First-principles data

| compound | symmetry | case | method | remark | result |
|---|---|---|---|---|---|
| monoclinic LiPd$_2$Sb$_2$(111) | C2/m | - | r²SCAN | - | work function 3.87 eV |
| orthorhombic Ca$_3$Ga$_2$Sn$_2$ | Immm | - | the RPA on formation and cohesion (on r²SCAN's orbitals) | - | cohesive energy by the RPA 3.00 eV per atom |
| HfZn | Pm-3m | (110) surface | r²SCAN | - | adsorption energy of whole N2 in r2SCAN -1.66 eV |
| monoclinic AgCdGaSe$_3$ | Cm | - | r²SCAN+rVV10 | - | shear modulus 14 GPa; Young's modulus 39 GPa |
| xenotime-type dysprosium arsenate | - | - | HSE06 | 4f levels left out | theoretical least direct gap 6.05 eV |
| orthorhombic Ta$_3$GeN | Cmcm | - | r²SCAN | - | formation energy -0.70 eV/atom |
| tetragonal Ti$_2$TaTl | P4/mmm | no spin | r²SCAN | - | density 10.81 g/cm³; cohesive energy 4.89 eV/atom; states at Fermi level 0.846 per eV per atom |
| V2ScK2RbO8 | P-3m1 | - | HSE06 | - | theoretical least direct gap 4.81 eV |